[transition-state theory on ωB97M-V//r2SCAN+rVV10] amorphous SiO2 surface with an OH density of 4.1 nm⁻², Hf(NO3)4 adsorbed on a full inhibitor layer of (dimethylamino)trimethylsilane (bound by SiMe3(NMe2) + H* → SiC3H9* + C2H7N; 2.8 per nm²), lateral cell area: 1.45 nm² (remark: not checked against measurements; one patch of a glass that a learned potential made; the slab has a lower form; with estimated vibrations): Arrhenius activation energy of molecular desorption (250 °C) = 0.68 eV, log10 of the rate constant of molecular desorption in s⁻¹ (150 °C) = 9.6, log10 of the rate constant of molecular desorption in s⁻¹ (250 °C) = 11.1, log10 of the rate constant of molecular desorption in s⁻¹ (350 °C) = 12.2